DFT results

An O atom (neighbours Zn at 1.86 Å (which has 3 O), Zn at 1.90 Å (4 O), In at 2.16 Å (6 O); 2.95 Å from the defect) at an O vacancy holding one H (charge -1; as H on metal; the missing O was bonded to 1 In and 2 Ga; nearest metals Ga at 1.6 Å, Ga at 1.8 Å, In at 2.3 Å, Zn at 3.2 Å and Zn at 3.2 Å) in amorphous InGaZnO4 of low density (4.75 g/cm³) was studied in r²SCAN (remark: such values missed their lab check; a learned potential made the glass; metals trap two of the electrons, and in HSE06 such forms are almost never as stable as charge +1), where its ¹⁷O quadrupolar coupling constant C_Q equals -2.19 MHz and its asymmetry ηQ of the quadrupole coupling tensor equals 0.69.